shorted capacitor of wurtzite Al0.67Sc0.33N (0001) on Ti-ended TiN(111) and under Ru(0001), 8 cation planes thick, ordered alloy with zigzag chains of the rarer cation, rock-salt TiN and hcp Ru strained to fit the film, abrupt single-domain model, polarized away from the top interface by r²SCAN+rVV10 (remark: not checked against measurements; the bottom electrode is strained by up to 5.6%) => Ez in the film (+z along the out-of-plane polarization) 0.6 MV/cm
short-circuited MoSi₂(110)/wurtzite AlN(0001)/MoSi₂(110) capacitor, 8 cation planes thick, tetragonal MoSi2 strained to fit the film, abrupt single-domain model by PBEsol on r²SCAN+rVV10 geometries (remark: not checked against measurements; an electrode reconstructed) => Ez in the film (+z along the out-of-plane polarization) -0.3 MV/cm
(001)-oriented polar orthorhombic Hf₀.₅Zr₀.₅O₂ (space group Pca2_1) between short-circuited (111)-oriented tungsten electrodes, thickness 8 cation planes, chemically ordered alloy, bcc-W strained in plane to the ferroelectric, atomically sharp interfaces, monodomain, polarization with respect to the cubic fluorite phase by PBEsol on r²SCAN+rVV10 geometries (remark: not checked against measurements; the electrode is strained by up to 6.7%) => Ez in the film (+z along the out-of-plane polarization) 3.3 MV/cm
ferroelectric t-PbTiO₃(001) (P4mm) between (001)-oriented platinum plates with no voltage across them, 9 cation planes thick, ending in TiO2, fcc Pt strained to fit the film, abrupt single-domain model by r²SCAN+rVV10 (remark: not checked against measurements; the film is so thin that its interfaces distort its middle; a band edge is near the Fermi level in r2SCAN+rVV10, so carriers may spill into the film) => Ez in the film (+z along the out-of-plane polarization) -3.8 MV/cm
orthorhombic (Pca2_1) HfO₂(001) ferroelectric capacitor with N-terminated TaN(111) electrodes at zero bias, 8-cation-layer film, NaCl-type TaN coherently strained to it, single domain, atomically abrupt interfaces, cubic fluorite as the polarization reference by PBEsol on r²SCAN+rVV10 geometries (remark: not checked against measurements; an electrode reconstructed) => Ez in the film (+z along the out-of-plane polarization) 8.1 MV/cm
shorted thin-film capacitor of wurtzite-structured Al₀.₆₇Sc₀.₃₃N(0001) with Ti-terminated TiN(111) as top and bottom electrodes, 8 cation planes thick, ordered alloy with zigzag chains of the rarer cation, at -1% biaxial strain, rock-salt TiN strained to fit the film, abrupt single-domain model by TASK on r²SCAN+rVV10 geometries (remark: not checked against measurements; the electrode is strained by up to 6.5%) => Ez in the film (+z along the out-of-plane polarization) 6.8 MV/cm
Ni(111)/Pca2_1-Hf₀.₅Zr₀.₅O₂(111)/Ni(111) junction in short circuit, 6-cation-layer film, cation-ordered, fcc Ni electrodes strained to the film's lattice, monodomain, sharp interfaces, polarization referenced to the cubic fluorite phase by LDA on r²SCAN+rVV10 geometries (remark: not checked against measurements) => Ez in the film (+z along the out-of-plane polarization) 0.2 MV/cm
m-phase (P21/c) HfO₂(001) capacitor with Mo(110) top and bottom electrodes shorted together, 8 cation planes thick, clamped to the polar phase's lattice, twofold axis a along the polar phase's long axis, bcc Mo strained to fit the film, abrupt single-domain model by TASK on r²SCAN+rVV10 geometries (remark: not checked against measurements) => absolute value of the out-of-plane field Ez in the film 0.0 MV/cm
(0001)-oriented wurtzite-type Al₀.₈₆Sc₀.₁₄N between Ru(0001) electrodes at zero bias, monodomain film with 8 cation planes and abrupt contacts, chemically ordered with the minority cation in zigzag chains, lattice mismatch taken up by straining the hcp Ru by LDA on r²SCAN+rVV10 geometries (remark: not checked against measurements) => Ez in the film (+z along the out-of-plane polarization) 1.7 MV/cm
a shorted capacitor of polar (Pca21) Hf0.5Zr0.5O2 (001) between Mo(110) electrodes, 8 cation planes thick, ordered alloy, bcc Mo strained to fit the film, abrupt single-domain model, polarization counted from cubic fluorite, with 1/6 O added for each outermost cation at its top interface, polarized away from the top interface by LDA on r²SCAN+rVV10 geometries (remark: not checked against measurements) => Ez in the film (+z along the out-of-plane polarization) 0.4 MV/cm
shorted thin-film capacitor of wurtzite-structured Al₀.₆₇Sc₀.₃₃N(0001) with Al-terminated RuAl(001) as top and bottom electrodes, film thickness: 8 cation planes, alloy order: zigzag minority-cation chains, electrodes: CsCl-type RuAl strained to the film, interfaces: abrupt, single domain by r²SCAN+rVV10 (remark: not checked against measurements; the electrode is strained by up to 5.5%) => Ez in the film (+z along the out-of-plane polarization) 0.2 MV/cm
ferroelectric t-KNbO₃(001) (P4mm) between (001)-oriented rhodium plates with no voltage across them, 17 cation planes thick, ending in KO, fcc Rh strained to fit the film, abrupt single-domain model by PBEsol on r²SCAN+rVV10 geometries (remark: not checked against measurements; a band edge is near the Fermi level in r2SCAN+rVV10, so carriers may spill into the film) => Ez in the film (+z along the out-of-plane polarization) -1.8 MV/cm
a shorted capacitor of polar (Pca21) Hf0.5Zr0.5O2 (001) between Si-ended MoSi2(001) electrodes, 8 cation planes thick, ordered alloy, tetragonal MoSi2 strained to fit the film, abrupt single-domain model, polarization counted from cubic fluorite by RPBE on r²SCAN+rVV10 geometries (remark: not checked against measurements) => Ez in the film (+z along the out-of-plane polarization) 3.7 MV/cm
shorted thin-film capacitor of wurtzite-structured GaN(0001) with N-terminated TaN(111) as top and bottom electrodes, 8 cation layers thick, rock-salt TaN strained to match the film, abrupt interfaces, single domain by r²SCAN+rVV10 (remark: not checked against measurements; an electrode reconstructed) => Ez in the film (+z along the out-of-plane polarization) -1.8 MV/cm
ferroelectric t-KNbO₃(001) (P4mm) between (001)-oriented iridium plates with no voltage across them, 17 cation planes thick, ending in NbO2, fcc Ir strained to fit the film, abrupt single-domain model by RPBE on r²SCAN+rVV10 geometries (remark: not checked against measurements; sensitive to the k-mesh; carriers spilled into the film in r2SCAN+rVV10, so barriers and fields reflect a pinned band edge, not the interface) => Ez in the film (+z along the out-of-plane polarization) -2.1 MV/cm
orthorhombic (Pca2_1) ZrO₂(001) ferroelectric capacitor with N-terminated WN(0001) electrodes at zero bias, 8 cation layers, mismatch taken up by straining the NiAs-type WN, abrupt interfaces, no domain walls, P = 0 taken at cubic fluorite by PBEsol in Quantum ESPRESSO on r²SCAN+rVV10 geometries (remark: not checked against measurements; the electrode is strained by up to 6.8%; an electrode reconstructed) => Ez in the film (+z along the out-of-plane polarization) 8.9 MV/cm
orthorhombic (Pca2_1) Hf₀.₅Zr₀.₅O₂(001) ferroelectric capacitor with Ti-terminated TiN(111) electrodes at zero bias, 8 cation planes thick, ordered alloy, rock-salt TiN strained to fit the film, abrupt single-domain model, polarization counted from cubic fluorite, with 1/2 O removed for each outermost cation at its top interface, polarized toward the top interface by RPBE on r²SCAN+rVV10 geometries (remark: not checked against measurements; the film became distorted at an interface) => Ez in the film (+z along the out-of-plane polarization) -1.1 MV/cm
(001)-oriented polar orthorhombic HfO₂ (space group Pca2_1) between short-circuited (111)-oriented platinum electrodes, single-domain film of 8 cation layers, sharp interfaces, fcc Pt electrodes strained to the film lattice, P relative to cubic fluorite by r²SCAN+rVV10 (remark: not checked against measurements; the electrode is strained by up to 6.2%; an electrode reconstructed) => Ez in the film (+z along the out-of-plane polarization) 1.4 MV/cm
shorted thin-film capacitor of wurtzite-structured AlN(0001) with Ta-terminated TaC(111) as top and bottom electrodes, 8 cation layers thick, rock-salt TaC strained to match the film, abrupt interfaces, single domain by RPBE on r²SCAN+rVV10 geometries (remark: not checked against measurements) => Ez in the film (+z along the out-of-plane polarization) -4.5 MV/cm
TiB₂(0001)/w-Al₀.₇₅Sc₀.₂₅N(0001)/TiB₂(0001) junction in short circuit with Ti termination of both electrodes, film thickness: 8 cation planes, alloy order: zigzag minority-cation chains, electrodes: AlB₂-type TiB₂ strained to the film, interfaces: abrupt, single domain by r²SCAN+rVV10 (remark: not checked against measurements; the electrode is strained by up to 6.8%) => Ez in the film (+z along the out-of-plane polarization) 2.7 MV/cm
Ir(111)/Pca2_1-Hf₀.₅Zr₀.₅O₂(111)/Ir(111) junction in short circuit, 6-cation-layer film, cation-ordered, fcc Ir electrodes strained to the film's lattice, monodomain, sharp interfaces, polarization referenced to the cubic fluorite phase by LDA on r²SCAN+rVV10 geometries (remark: not checked against measurements) => Ez in the film (+z along the out-of-plane polarization) 0.8 MV/cm
a shorted capacitor of polar (Pca21) Hf0.5Zr0.5O2 (001) between RuAl(110) electrodes, 8 cation planes thick, ordered alloy, CsCl-type RuAl strained to fit the film, abrupt single-domain model, polarization counted from cubic fluorite by LDA on r²SCAN+rVV10 geometries (remark: not checked against measurements) => Ez in the film (+z along the out-of-plane polarization) -0.7 MV/cm
(111)-oriented polar orthorhombic Hf₀.₅Zr₀.₅O₂ (space group Pca2_1) between short-circuited (0001)-oriented ruthenium electrodes, 10-cation-layer ordered-alloy film, hcp Ru coherently strained to it, single domain, atomically abrupt interfaces, cubic fluorite as the polarization reference by PBEsol on r²SCAN+rVV10 geometries (remark: not checked against measurements) => Ez in the film (+z along the out-of-plane polarization) 0.8 MV/cm
(001)-oriented SrRuO₃/P4mm-PbTiO₃/SrRuO₃ heterostructure with SrO-terminated electrodes under short-circuit boundary conditions, film: 17 cation layers, termination: TiO₂, biaxial strain: -2%, electrodes: SrRuO₃ (cubic perovskite) strained to the film, model: abrupt single-domain by RPBE on r²SCAN+rVV10 geometries (remark: not checked against measurements; sensitive to spin; carriers spilled into the film in r2SCAN+rVV10, so barriers and fields reflect a pinned band edge, not the interface) => Ez in the film (+z along the out-of-plane polarization) -6.0 MV/cm